Computed values

BiSb3Se2Te4 [Cm], neutral Sb-on-Te antisite (site 1 of 4), 30-atom cell by PBE+D3(BJ) → mean radial displacement of the defect's first coordination shell (positive outward) -0.104 Å, largest host-atom relaxation distance 0.120 Å
Fe5Co2 [Fmmm], Zn substituting for Co, 25% Zn by DFT (PBE) → average DOS within approximately ±0.4 eV of the Fermi level 0.903 states/eV per atom, spin polarization around the Fermi energy -18.56 %, total magnetic moment per cell 29.01 μB, largest local spin magnetic moment μ$_{spin}$ 2.607 μB
hexagonal InTe [P6$_{3}$/mmc, No. 194], two-dimensional (2D) nanosheet, 2 layers by HSE06 hybrid DFT → VBM depth below vacuum 5.5 eV
rhombohedral CuAgSrSi [R3m, No. 160], (11$\bar{2}$0) slab, 6.3 Å film by DFT-LDA → mean nearest-neighbour (NN) spacing 2.518 Å, film thickness (nucleus to nucleus) 5.279 Å, minimum nearest-neighbour distance 2.256 Å